formula  symmetry  case  method  remark  result  experiment
rhombohedral In2Hf2C  R-3m  (0001) biaxial strain, ε = +1.5%  DFT (r2SCAN)  -  DOS within ~0.2 eV of EF 0.328 states/eV per atom; E_strain 6.794 meV atom⁻¹; mean in-plane stress σ∥ (positive = tensile) 3.644 GPa  -
monoclinic RuY2LiO6  C2/m  -  DFT (r2SCAN)  -  net magnetization 0.30 μB/atom  -
monoclinic Ni3Cu2Co2  Cm  -  DFT (r2SCAN)  -  DOS within ~0.2 eV of EF 0.809 states/eV per atom; spin polarisation near the Fermi level -63.25 %; largest atomic spin magnetic moment 2.006 Bohr magnetons  -
monoclinic SnZnY2N4  Pm  -  HSE12s  -  calculated min. direct gap 1.301 eV; hole effective mass (harmonic mean over directions) 1.301 m_e  -
monoclinic La2Ru2CPb2  C2/m  -  r2SCAN+rVV10  -  DOS within ~0.2 eV of EF 0.516 states/eV per atom  -
Al4SiO8  C2/m  -3.6% biaxial strain in the (001) plane, other dimensions held  DFT (r2SCAN)  -  calculated bandgap energy 6.32 eV  unstrained Al4SiO8 (mullite, Pbam): band gap = 7.7 eV (single crystal, 2:1-mullite)
tetragonal Al3Ni2  I4/mmm  under uniaxial strain of +2.4% in the [100] direction, other dimensions fixed  PET-OMat-S (machine-learned potential)  -  E_strain 3.389 meV atom⁻¹; axial stress under uniaxial loading (tensile positive) 3.434 GPa  -
scheelite LuNbO4  I41/a  +1.6% biaxial strain in the (001) plane  DFT (r2SCAN)  -  atomic volume 12.2 Å³/atom  -
tetragonal InNa2H5  P4/mmm  -  DFT (PBEsol)  doubtful: the cell is unstable against strain in DFT  second-order elastic constant C11 37.52 GPa; second-order elastic constant C12 0.91 GPa; second-order elastic constant C13 9.02 GPa; second-order elastic constant C33 76.17 GPa; second-order elastic constant C44 -10.59 GPa  -
L10 NiCo  P4/mmm  optimized from a Cmmm geometry  PBEsol+DMFT  -  largest persistent d-electron local moment in the paramagnet 1.022 Bohr magnetons; max. d-shell μ_inst 1.670 Bohr magnetons; quasiparticle mass enhancement 2.442  -
monoclinic MoZrTi2Se8  P2/m  -  DFT (LDA)  doubtful: it includes the strain energy of another functional's geometry  E_f -0.99 eV atom⁻¹  -
tetragonal HgZnCuBSe4  I-4  -  PET-OMAD-S (machine-learned potential)  -  bulk elastic modulus 71 GPa  -
hexagonal VNbNa2S4  P-6m2  -  hybrid DFT (HSE06)  doubtful  hole effective mass (harmonic mean over directions) 0.509 m_e  -
monoclinic AgCuRb4P2  C2/m  C2/m chemical order, 33% hetero-pairs  DFT (LDA)  doubtful: it includes the strain energy of another functional's geometry  E_f -0.33 eV atom⁻¹  -
orthorhombic In3Pt3Sc2Zr  Amm2  -  HSE12  -  atomic volume 19.2 Å³/atom  -
orthorhombic ZrNa2Cs2Se4  C222  -  DFT (r2SCAN)  -  atomic volume 37.6 Å³/atom  -
trigonal ordered PtReSe2.5Te1.5  P3m1  -  r2SCAN+rVV10  -  DOS within ~0.4 eV of EF 0.526 states/eV per atom; spin polarisation near the Fermi level 17.90 %  -
Ge2H6O2S  Cmcm  -2.25% uniaxial strain along [010], other dimensions held  rVV10  -  conduction-band effective mass 0.76 m_e  -
rhombohedral Ta2WVC4  R-3m  -  MACE-MPA-0 (machine-learned potential)  -  frequency of the lowest Γ-point optical mode (negative values denote imaginary frequencies) -35.93 cm^-1  -
orthorhombic ordered Mg0.25Zn0.75S0.5Se0.5  Cmm2  -  MACE-MPA-0 (machine-learned potential)  -  bulk elastic modulus 59 GPa  -
trigonal ordered Hf0.5Ti0.5SSe  P-3m1  -  r2SCAN+rVV10  -  calculated bandgap energy 0.00 eV  -
double perovskite NbLa2LiO6  -  -0.5% uniaxial strain parallel to [001]  DFT (r2SCAN)  -  conduction-band effective mass 2.12 m_e  -
ZnInAsSe  R3m  +3% biaxial strain in the (0001) plane  SCAN  -  calculated bandgap energy 0.40 eV  -
rhombohedral BiGaCdSe  R3m  -  PET-OMat-S (machine-learned potential)  -  frequency of the lowest Γ-point optical mode (negative values denote imaginary frequencies) 31.46 cm^-1  -